Simulation summary

At the HSE06 hybrid DFT level, MgCl6 (P-1) shows a calculated E$_{g}$ of 3.8 eV. At the HSE06 fit to orders level, CuVF$_{6}$ (P-1) (transition: Curie) shows a mean-field Curie temperature from HSE06 energy mapping of 32 K, a paramagnetic Curie temperature θ$_{p}$ by energy-mapping analysis with HSE06 of -31 K and a magnon bandwidth from HSE06 energy mapping of 17 meV. According to r2SCAN meta-GGA, the (100) surface of Ca3Si8P14 (P21/c) has an E$_{vac}$ − E$_{VBM}$ of 5.1 eV. At the r2SCAN meta-GGA level, As$_{2}$S$_{5}$ (P-1) shows a shear modulus of elasticity of 5 GPa and a Young modulus of 14 GPa. At the r2SCAN meta-GGA level, Tc$_{3}$Co (P6$_{3}$/mmc) shows a magnetization μ_0M (r2SCAN) of 0.12 T. According to r2SCAN meta-GGA, the half-Heusler ZrRhSb(100) surface has a surface energy per unit area of 1.8 J/m^2. At the r2SCAN meta-GGA level, the TiV$_{5}$(011) surface (P-1) shows a surface energy per unit area of 2.5 J/m^2. At the r2SCAN meta-GGA level, the Dy$_{4}$NiTl(111) surface (F-43m) (spin-restricted) shows a surface energy per unit area of 1.1 J/m^2. According to r2SCAN meta-GGA, the ScHf$_{4}$TaGe$_{4}$(210) surface (P4/m) has a WF of 3.8 eV. According to r2SCAN meta-GGA, SrZn(CO$_{3}$)$_{2}$ (R-3) has a ρ$_{calc}$ of 3.92 g/cm³, an energy above the convex hull of competing phases of 23 meV atom⁻¹ and an atomization energy per atom of 5.55 eV per atom. According to r2SCAN meta-GGA, the Fe$_{13}$Ge$_{2}$(11-2) surface (P-1) has a WF of 4.7 eV. According to HSE06 hybrid DFT, cubic VFeSb has a calculated E$_{g}$ of 0.0 eV.